First-principles data

crystal, method, mean on site force constant (Ca) [N/m], mean on site force constant (Mg) [N/m], mean on site force constant (C) [N/m], mean on site force constant (O) [N/m]
dolomite (CaMgC2O6), r2SCAN meta-GGA, 122, 161, 919, 406